First-principles data

GeTeSe glass (atomic ratio Ge:Te:Se = 10:77:13); r2SCAN+rVV10 (remark: a learned potential made the glass); harmonic specific heat at 100 K 0.176 J/(g K); harmonic specific heat at 150 K 0.195 J/(g K); harmonic specific heat at 200 K 0.203 J/(g K); harmonic specific heat at 250 K 0.207 J/(g K); harmonic specific heat at 300 K 0.209 J/(g K); harmonic specific heat at 400 K 0.212 J/(g K)
In–Ga–O glass (30 at.% In, 10 at.% Ga and 60 at.% O); r2SCAN+rVV10 (remark: a learned potential made the glass); harmonic specific heat at 500 K 0.443 J/(g K); harmonic specific heat at 600 K 0.456 J/(g K)